Simulation summary

Crystal	Space group	Case	Functional	Substitution energy E_sub [eV]
HfTi₂GeO₈	No. 71	fluorine-on-oxygen substitution (next to 1 Hf and 2 Ti), 1 in 32	SevenNet-l3i5 (machine-learned potential)	-0.73